First-principles data

| Compound | Symmetry | System | Functional | Remark | Fermi contact term of the ¹¹⁹Sn hyperfine interaction [MHz] | Anisotropic ¹¹⁹Sn hyperfine coupling constant b (A∥ = a + 2b) [MHz] |
|---|---|---|---|---|---|---|
| rutile SnO2 | P42/mnm | Tc on Sn's site, charge +1, spin 1, about C2h symmetry, nucleus: Sn with 6 O at 2.06 to 2.10 Å, 3.73 Å from the atom with the most spin, mean of 2 alike | r²SCAN on HSE06 geometries | the isotropic part lacks core polarization | -38.8 | -1.84 |